1. CuMnSbS4 in No. 74: r2SCAN meta-GGA Fermi-level DOS projected onto Cu 3d orbitals (per eV per Cu atom) 0.23, Fermi-level DOS projected onto Mn 3d orbitals (per eV per Mn atom) 0.50, Fermi-level DOS projected onto Sb 5s orbitals (per eV per Sb atom) 0.24, Fermi-level DOS projected onto Sb 5p orbitals (per eV per Sb atom) 0.034, Fermi-level DOS projected onto S 3p orbitals (per eV per S atom) 0.37
2. FePd6Bi in No. 123: r2SCAN meta-GGA Fermi-level DOS projected onto Fe 3d orbitals (per eV per Fe atom) 0.46, Fermi-level DOS projected onto Pd 4d orbitals (per eV per Pd atom) 0.31, Fermi-level DOS projected onto Bi 6s orbitals (per eV per Bi atom) 0.026, Fermi-level DOS projected onto Bi 6p orbitals (per eV per Bi atom) 0.34